First-principles data

Calculations on GaInS3 [R-3] with DFT (r2SCAN) yield an electron effective mass of 0.11 mₑ.
Calculations on KInTe2 [I4/mcm] with DFT-PBEsol yield an electron effective mass of 0.26 mₑ.
Calculations on a 2D form of MoSeTe [P6_3mc, no. 186] (2-layer slab) with DFT (LDA) yield an electron effective mass of 0.59 mₑ.
Calculations on a 2D form of BiSbSeTe2 [C2/m, no. 12] (1 layer thick) with PBE+D3(BJ) yield an electron effective mass of 0.10 mₑ.
With DFT (LDA), we obtain for a sheet of beta-GaS [P63/mmc] (3 layers) an electron effective mass of 0.48 mₑ.
With DFT (r2SCAN), we obtain for a sheet of Sn3ZnO4 an electron effective mass of 0.79 mₑ.
Calculations on a 2D form of 3R-MoS2 [R3m, no. 160] (1 layer thick) with DFT (LDA) yield an electron effective mass of 0.47 mₑ.
With AM05, we obtain for Ba2SrSn3O9 [P-3m1, no. 164] an electron effective mass of 0.15 mₑ.
With DFT (r2SCAN), we obtain for NaYSeS [Cm, no. 8] (remark: doubtful) an electron effective mass of 0.54 mₑ.
With DFT-PBEsol, we obtain for BaSrF2I2 [Imma, no. 74] an electron effective mass of 0.34 mₑ.
With rVV10, we obtain for MgCdPb2O4 [I4mm] (remark: doubtful: the gap is so narrow that the bands may be inverted) an electron effective mass of 0.31 mₑ.
With vdW-DF, we obtain for a 2D form of SnSSe [Cm, no. 8] (1 layer thick) (remark: doubtful) an electron effective mass of 0.36 mₑ.
Calculations on Mo2S2SeTe [Cm, no. 8] with DFT (LDA) (remark: doubtful) yield an electron effective mass of 0.56 mₑ.
With DFT-PBEsol, we obtain for Mg2CdZnSO3 [Pm, no. 6] an electron effective mass of 0.22 mₑ.
With DFT (r2SCAN), we obtain for SrHCl [P4/nmm] an electron effective mass of 0.56 mₑ.
With PBE+D3(BJ), we obtain for a sheet of BiSbTe3 [P2/m] (2 layers) an electron effective mass of 0.09 mₑ.
Calculations on SnPtS4 [P2/m, no. 10] with r2SCAN+rVV10 yield an electron effective mass of 0.48 mₑ.
With DFT-PBE, we obtain for Al3PAs2 [I-4m2, no. 119] (remark: doubtful) an electron effective mass of 0.33 mₑ.
Calculations on ScLaBiAlO6 [R3, no. 146] with DFT (r2SCAN) yield an electron effective mass of 0.48 mₑ.
Calculations on Bi3SbI12 [R3] with AM05 yield an electron effective mass of 0.61 mₑ.
With r2SCAN+D3(BJ), we obtain for In2TeSe [Pmn2_1, no. 31] an electron effective mass of 0.11 mₑ.
With DFT-PBE, we obtain for Ti2N2O [Cmc2_1, no. 36] an electron effective mass of 0.94 mₑ.
With RPBE, we obtain for CdInAlO4 [R3m, no. 160] an electron effective mass of 0.22 mₑ.
With DFT-PBE, we obtain for a 2D form of Bi4TeS5 an electron effective mass of 0.14 mₑ.
With PBE+D3(BJ), we obtain for Hf2ZrTi2S10 [C2, no. 5] (remark: doubtful: the gap is so narrow that the bands may be inverted) an electron effective mass of 0.57 mₑ.
With vdW-DF2, we obtain for LiAg3H4F8 [R-3m, no. 166] an electron effective mass of 0.61 mₑ.
Calculations on BiSbSTe2 [R3m, no. 160] with PBE+D3(BJ) yield an electron effective mass of 0.24 mₑ.
With DFT (r2SCAN), we obtain for Y4MgZnSe8 [F-43m, no. 216] an electron effective mass of 0.27 mₑ.
Calculations on a 2D form of HfSSe [P2/m, no. 10] (2-layer slab) with r2SCAN+D3(BJ) yield an electron effective mass of 0.37 mₑ.
With DFT (LDA), we obtain for InGa2Al3P6 [P31m, no. 157] an electron effective mass of 0.30 mₑ.
Calculations on Cs4Bi2AsCl3 [Cm, no. 8] with DFT (r2SCAN) (remark: doubtful: the gap is so narrow that the bands may be inverted) yield an electron effective mass of 4.19 mₑ.
Calculations on InTe [R3m, no. 160] with DFT (r2SCAN) yield an electron effective mass of 0.24 mₑ. Experimentally, InTe (tetragonal, I4/mcm) has an electron mass of 0.09 m_e.